First-principles data

CuMg$_3$O$_4$ (copper magnesium oxide) (Pm$\bar{3}$m) by DFT (r2SCAN) -> elastic constant (C11) 289 GPa, elastic constant (C12) 119 GPa, elastic constant (C44) 131 GPa
GeSe$_4$Y$_5$ (I4/m) by DFT (r2SCAN) -> elastic constant (C11) 168 GPa, elastic constant (C12) 42.5 GPa, elastic constant (C13) 23.5 GPa, elastic constant (C33) 197 GPa, elastic constant (C44) 32.5 GPa, elastic constant (C66) 48.2 GPa
monoclinic chromium(III) chloride by r²SCAN+U+rVV10 -> elastic constant (C46) -0.9 GPa
Au$_2$BaGeS$_4$ (I222) by r²SCAN+rVV10 -> elastic constant (C11) 90.0 GPa, elastic constant (C12) 36.3 GPa, elastic constant (C13) 22.6 GPa, elastic constant (C22) 40.8 GPa, elastic constant (C23) 27.3 GPa, elastic constant (C33) 53.1 GPa
C$_{18}$H$_{20}$N$_2$O$_4$S$_2$ (P$\bar{1}$) by r²SCAN+rVV10 -> elastic constant (C44) 16.9 GPa, elastic constant (C55) 7.3 GPa, elastic constant (C66) 14.8 GPa, elastic constant (C14) -5.7 GPa, elastic constant (C15) -0.9 GPa, elastic constant (C16) 2.7 GPa
ScCrS$_3$ (scandium chromium sulfide) (R$\bar{3}$) by DFT (r2SCAN) -> elastic constant (C15) 2.7 GPa
MnCo$_2$ intermetallic (P$\bar{3}$m1) by DFT (r2SCAN) -> elastic constant (C11) 327 GPa, elastic constant (C12) 99.1 GPa, elastic constant (C13) 73.5 GPa, elastic constant (C33) 316 GPa, elastic constant (C44) 65.3 GPa, elastic constant (C14) -41.5 GPa
Ca$_2$YTaO$_6$ (calcium yttrium tantalum oxide) (P2$_1$/c) by DFT (r2SCAN) -> elastic constant (C11) 249 GPa, elastic constant (C12) 117 GPa, elastic constant (C13) 85.5 GPa, elastic constant (C22) 290 GPa, elastic constant (C23) 84.5 GPa, elastic constant (C33) 271 GPa
FeGeO (Amm2) by DFT (r2SCAN) -> elastic constant (C11) 188 GPa, elastic constant (C12) 53.7 GPa, elastic constant (C13) 47.4 GPa, elastic constant (C22) 149 GPa, elastic constant (C23) 74.9 GPa, elastic constant (C33) 148 GPa
K$_2$RaSnTe$_4$ (potassium radium tin telluride) (I$\bar{4}$2m) by r²SCAN+rVV10 -> elastic constant (C11) 37.8 GPa, elastic constant (C12) 9.4 GPa, elastic constant (C13) 11.4 GPa, elastic constant (C33) 45.1 GPa, elastic constant (C44) 3.8 GPa, elastic constant (C66) 2.2 GPa
La2Ni2In (P4/mbm) by DFT (r2SCAN) -> elastic constant (C11) 90.2 GPa, elastic constant (C12) 53.7 GPa, elastic constant (C13) 55.7 GPa, elastic constant (C33) 91.2 GPa, elastic constant (C44) 36.4 GPa, elastic constant (C66) 35.1 GPa
Ca$_2$PtIrO$_6$ (calcium platinum iridium oxide) (C2/m) by DFT (r2SCAN) -> elastic constant (C46) -5.1 GPa
Hf$_6$FeSe$_2$ (hafnium iron selenide) (P$\bar{6}$2m) by DFT (r2SCAN) -> elastic constant (C11) 222 GPa, elastic constant (C12) 95.1 GPa, elastic constant (C13) 92.0 GPa, elastic constant (C33) 225 GPa, elastic constant (C44) 95.6 GPa
Y$_2$Au$_4$ZnSi$_3$ (yttrium gold zinc silicide) (P$\bar{4}$m2) by DFT (r2SCAN) -> elastic constant (C11) 186 GPa, elastic constant (C12) 75.6 GPa, elastic constant (C13) 106 GPa, elastic constant (C33) 170 GPa, elastic constant (C44) 42.9 GPa, elastic constant (C66) 40.2 GPa
monazite-type praseodymium orthovanadate by DFT (r2SCAN) -> elastic constant (C46) -12.0 GPa
Sc$_3$Ni$_8$In intermetallic (R3m) by DFT (r2SCAN) -> elastic constant (C11) 257 GPa, elastic constant (C12) 117 GPa, elastic constant (C13) 103 GPa, elastic constant (C33) 266 GPa, elastic constant (C44) 60.3 GPa, elastic constant (C14) -16.3 GPa